compound & symmetry & case & method & remark & formation enthalpy [eV] \\
\hline
Ir$_{5}$Rh$_{3}$ & Cmmm & neutral missing Ir atom (VIr) (site 3 of 3), 32-atom cell, Ir-rich & r2SCAN+SOC & doubtful: it includes the strain energy of another functional's geometry & 1.6 \\
ScPt$_{6}$Al & P4/mmm & neutral Pt-on-Al antisite defect (PtAl), 32-atom cell, from the pure elements & r²SCAN & - & 3.5 \\
La5Rh2Ge & Fmmm & neutral La-on-Rh antisite, 32-atom cell, from the pure elements & r²SCAN & - & 2.9 \\
Ba$_{3}$ScTi$_{2}$O$_{9}$ & P-3m1 & neutral Sc-on-Ti antisite defect (ScTi), 30-atom cell, from the pure elements & HSE & doubtful: it includes the strain energy of another functional's geometry & 2.5 \\
RbLaSiC$_{4}$N$_{8}$ & I-4 & neutral missing C atom (VC), 30-atom cell, from the pure elements & GGA-PBEsol & - & 2.8 \\
MnPd$_{8}$ & I4/mmm & neutral C interstitial defect ($\mathrm{C_{i}}$), 27-atom cell, Mn-rich & GGA-PBEsol & - & 0.7 \\
PtPd6Au2 & C2/m & neutral Au vacancy, 36-atom cell, from the pure elements & r2SCAN+rVV10 & - & 1.5 \\
In$_{5}$AlN$_{2}$As$_{4}$ & P3m1 & neutral missing N atom (VN) (4-fold site), 36-atom cell, from the pure elements & r2SCAN+rVV10 & doubtful: it includes the strain energy of another functional's geometry & 0.0 \\
RuNi6Cu & P4/mmm & neutral Cu-on-Ru antisite, 32-atom cell, from the pure elements & GGA-PBEsol & - & -0.3 \\
In$_{3}$Al$_{4}$AsSb$_{6}$ & R3m & neutral missing In atom (VIn) (next to 1 As and 3 Sb), 42-atom cell, from the pure elements & r²SCAN & - & 2.4 \\
Ba$_{6}$Au$_{2}$Al & Fmmm & neutral missing Ba atom (VBa) (9-fold site), 27-atom cell, from the pure elements & PET-MAD-S 1.6 (machine-learned potential) & - & 1.1 \\
YScGa$_{2}$N$_{4}$ & P2/m & neutral missing Sc atom (VSc), 32-atom cell, from the pure elements & LDA & doubtful: it includes the strain energy of another functional's geometry & 8.6 \\